First-principles data

crystal & symmetry & system & observed & functional & remark & result \\
\hline
YGaAlN3 & #156 & - & - & PET-OMat-S (machine-learned potential) & - & lowest ω_opt(Γ) (< 0 if imaginary) 54.24 1/cm \\
SbGaS2Te & #44 & - & - & GGA-PBEsol & - & lowest ω_opt(Γ) (< 0 if imaginary) -132.7 1/cm \\
SnCdSeTe & #25 & - & - & PET-MAD-S 1.6 (machine-learned potential) & - & lowest ω_opt(Γ) (< 0 if imaginary) 49.19 1/cm \\
Al4SbP3 & P-43m & - & - & GGA-PBE & - & lowest ω_opt(Γ) (< 0 if imaginary) 101.5 1/cm \\
Cu2InScO4 & #10 & - & - & MACE-MPA-0 (machine-learned potential) & - & lowest ω_opt(Γ) (< 0 if imaginary) 69.02 1/cm \\
WCrO6 & #99 & - & - & PET-OMAD-S (machine-learned potential) & - & lowest ω_opt(Γ) (< 0 if imaginary) -149.9 1/cm \\
SiC & #156 & - & - & PET-OMAD-S (machine-learned potential) & - & lowest ω_opt(Γ) (< 0 if imaginary) 157.8 1/cm \\
4H-ZnS & P63mc & - & - & GGA-PBEsol & - & lowest ω_opt(Γ) (< 0 if imaginary) 56.88 1/cm \\
brucite-type H2CdO2 & - & under uniaxial strain of -1% in the [0001] direction & unstrained H2CdO2 (P-3m1): refractive index 1.7 (at 589 nm, along c) & r²SCAN+D3(BJ)-ATM & - & lowest ω_opt(Γ) (< 0 if imaginary) 247.6 1/cm; mean electronic dielectric constant ε∞ 3.252; long-wavelength index of refraction (isotropic average) 1.803; optical anisotropy Δn (ne − no) -0.158 \\
Al2PAs & #6 & +1.6% [010] uniaxial strain, lateral dimensions fixed & - & GGA-PBE & - & lowest ω_opt(Γ) (< 0 if imaginary) 73.76 1/cm; mean electronic dielectric constant ε∞ 8.868; long-wavelength index of refraction (isotropic average) 2.978 \\
Mn3Fe3Sn2 & #99 & - & - & PET-OMat-S (machine-learned potential) & - & lowest ω_opt(Γ) (< 0 if imaginary) 111.1 1/cm \\
Be2ZnCl6 & C222 & - & - & SevenNet-l3i5 (machine-learned potential) & - & lowest ω_opt(Γ) (< 0 if imaginary) -67.52 1/cm \\
Pb2ZrTiO6 & #38 & - & - & MACE-MPA-0 (machine-learned potential) & doubtful: it relaxed to a cell whose proportions differ from the given one's by over 8% & lowest ω_opt(Γ) (< 0 if imaginary) 36.83 1/cm \\
wurtzite LiCl & - & - & - & GGA-PBE & - & lowest ω_opt(Γ) (< 0 if imaginary) 73.53 1/cm \\
YGa2N3 & #71 & - & - & r²SCAN & - & lowest ω_opt(Γ) (< 0 if imaginary) -264.8 1/cm \\
KNaH2 & #123 & - & - & RPBE+D3 & - & lowest ω_opt(Γ) (< 0 if imaginary) -129.7 1/cm \\